First-principles data

Crystal  Symmetry  Method  Volume per atom [Å3/atom]
As4 Mg1 Si2 Zn1  Ama2  SevenNet-0 (machine-learned potential)  24
Pt1 Si1 Sm1  I4_1md  DFT (PBEsol)  21